Relaxed structures from a DFT study of S on Zr's site in ZrN (Fm-3m)

They can include metastable forms and reference structures, such as a clean host or a free molecule. Learned potentials proposed many of the starting structures, and made any amorphous part.

A periodic cell (N64SZr63), relaxed in PBEsol:
128
Lattice="0 9.1045 9.1045 9.1045 0 9.1045 9.1045 9.1045 0" pbc="T T T"
S 9.104 9.105 0.952
N 2.278 2.283 2.273
N 4.55 4.554 2.257
N 6.821 6.825 2.273
N 9.1 9.106 2.656
N 4.546 2.273 4.544
N 2.269 4.55 4.544
Zr 4.549 4.554 4.543
N 6.832 4.558 4.543
N 4.554 6.836 4.544
Zr 6.836 6.839 4.543
N 9.103 6.817 4.535
Zr 11.369 6.839 4.543
N 6.813 9.106 4.535
N 11.392 9.106 4.534
Zr 6.836 11.373 4.543
N 9.103 11.395 4.535
Zr 11.369 11.373 4.544
Zr 9.105 9.106 4.712
Zr 4.55 2.284 6.818
N 6.827 2.276 6.817
N 9.103 4.549 6.813
Zr 2.281 4.552 6.818
N 4.55 4.554 6.825
Zr 6.82 4.556 6.818
N 2.272 6.831 6.817
Zr 4.555 6.824 6.818
N 6.823 6.827 6.817
Zr 9.101 6.834 6.835
N 11.382 6.827 6.817
N 4.545 9.106 6.813
Zr 6.829 9.106 6.835
Zr 11.375 9.106 6.834
N 13.659 9.106 6.813
N 6.823 11.386 6.817
Zr 9.101 11.378 6.835
N 11.382 11.386 6.817
N 9.103 13.663 6.813
Zr 9.1 2.239 6.86
N 9.102 9.106 6.886
N 9.102 2.48 9.021
N 2.477 9.106 9.021
N 15.727 9.106 9.021
N 9.102 15.732 9.02
Zr 6.857 2.247 9.089
N 6.827 4.541 9.093
N 11.377 4.54 9.093
Zr 4.548 4.553 9.087
Zr 9.104 4.635 9.093
N 4.537 6.831 9.093
Zr 6.828 6.832 9.098
Zr 11.376 6.831 9.098
N 13.667 6.831 9.093
Zr 2.243 6.861 9.089
N 9.101 6.867 9.112
Zr 4.63 9.106 9.093
N 6.863 9.106 9.112
Zr 9.104 9.106 9.097
N 11.341 9.106 9.113
Zr 13.572 9.106 9.092
N 9.101 11.345 9.112
N 4.537 11.381 9.093
Zr 6.828 11.38 9.098
Zr 11.376 11.381 9.098
N 13.667 11.381 9.093
Zr 9.104 13.577 9.093
N 6.827 13.671 9.093
N 11.377 13.672 9.093
Zr 9.099 2.267 11.3
Zr 2.265 9.106 11.302
Zr 15.942 9.106 11.299
Zr 9.099 15.945 11.299
N 9.103 4.523 11.367
Zr 6.826 4.556 11.37
Zr 11.379 4.556 11.37
Zr 4.554 6.83 11.369
N 6.828 6.83 11.371
Zr 9.101 6.826 11.383
N 11.378 6.831 11.37
Zr 13.655 6.829 11.369
N 4.519 9.106 11.368
Zr 6.822 9.106 11.383
N 9.102 9.106 11.353
Zr 11.382 9.106 11.384
N 13.684 9.106 11.367
Zr 4.554 11.382 11.369
N 6.828 11.382 11.37
Zr 9.101 11.385 11.383
N 11.378 11.381 11.37
Zr 13.655 11.383 11.369
N 15.925 11.387 11.377
Zr 6.826 13.657 11.37
N 9.103 13.688 11.367
Zr 11.379 13.657 11.369
N 13.655 13.658 11.361
N 11.382 15.929 11.377
Zr 9.104 4.559 13.643
Zr 6.831 6.834 13.643
Zr 11.374 6.834 13.642
Zr 4.554 9.106 13.644
Zr 9.104 9.106 13.598
Zr 13.648 9.106 13.642
Zr 6.831 11.378 13.643
Zr 11.374 11.378 13.642
N 13.659 11.376 13.648
Zr 9.104 13.653 13.642
N 11.373 13.662 13.648
Zr 13.653 13.658 13.647
N 15.936 13.654 13.648
N 13.651 15.94 13.648
N 9.102 6.834 13.671
N 6.831 9.106 13.67
N 11.374 9.106 13.672
N 9.102 11.378 13.671
N 9.102 9.106 15.867
N 11.377 11.381 15.922
Zr 13.659 11.388 15.923
Zr 11.385 13.661 15.922
N 13.654 13.658 15.93
Zr 15.924 13.656 15.922
Zr 13.654 15.928 15.923
N 15.931 15.935 15.921
Zr 9.1 6.869 15.965
Zr 6.864 9.106 15.964
Zr 11.34 9.106 15.964
Zr 11.348 11.351 18.194
Zr 13.653 13.658 18.192
Zr 15.962 15.965 18.193
